Within r²SCAN+rVV10 shifted to the HSE06 gap, tetragonal CsLiMgS2 (I-4m2, No. 119) is found to have an E_onset (direct absorption, α = 1/μm) of 4.80 eV, a calculated onset–gap separation (E_onset − E_gap) of 0.48 eV, an E_onset (direct absorption, α = 10/μm) of 5.56 eV, a direct contribution to the absorption coefficient at 589 nm of 0.00 per μm and a η_max of an ideal 0.5 μm thick solar cell (direct transitions only) of 0.0 %.
Within r²SCAN shifted to the HSE06 gap, orthorhombic Na4(SeO4)2·3H2O (Fdd2, No. 43) is found to have an E_onset (direct absorption, α = 1/μm) of 6.49 eV, a calculated onset–gap separation (E_onset − E_gap) of 0.55 eV, an E_onset (direct absorption, α = 10/μm) of 7.07 eV, a direct contribution to the absorption coefficient at 589 nm of 0.00 per μm and a η_max of an ideal 0.5 μm thick solar cell (direct transitions only) of 0.0 %.
Within r²SCAN+rVV10 shifted to the HSE06 gap, monoclinic Ac2BiRb3S6 (C2/m, No. 12) is found to have an E_onset (direct absorption, α = 1/μm) of 3.93 eV, a calculated onset–gap separation (E_onset − E_gap) of 0.17 eV, an E_onset (direct absorption, α = 10/μm) of 4.08 eV, a direct contribution to the absorption coefficient at 589 nm of 0.00 per μm and a η_max of an ideal 0.5 μm thick solar cell (direct transitions only) of 0.1 %.
Within r²SCAN+rVV10 shifted to the HSE06 gap, tetragonal FrLiSe2Zn (I-4m2, No. 119) is found to have an E_onset (direct absorption, α = 1/μm) of 2.84 eV, a calculated onset–gap separation (E_onset − E_gap) of 0.05 eV, an E_onset (direct absorption, α = 10/μm) of 3.82 eV, a direct contribution to the absorption coefficient at 589 nm of 0.00 per μm and a η_max of an ideal 0.5 μm thick solar cell (direct transitions only) of 6.4 %.